r²SCAN+rVV10 predicts that the etch step *AlCl + *Cl → AlCl2(g) (the Al is an adatom, and takes Cl from the terrace) on NiAl(110) with 6.5 Cl per nm² on the terrace (0.92 nm² surface cell) has an atomic charge of the reacting Ni atom at the transition state from Bader analysis of -1.60 e and an atomic charge of the reacting Cl atom at the transition state from Bader analysis of -0.79 e.

r²SCAN+rVV10 gives the reaction BuSH → C4H9S* + H* (by C-H scission; BuSH = butanethiol) on bare NiSi(010) surface, indexed in Pnma with b as the shortest axis (1.13 nm² supercell) (remark: the slab has a lower form) an atoms-in-molecules (AIM) charge of the reacting Ni atom at the transition state of -0.20 e, an atoms-in-molecules (AIM) charge of the reacting C atom at the transition state of -0.13 e and an atoms-in-molecules (AIM) charge of the reacting H atom at the transition state of -0.04 e.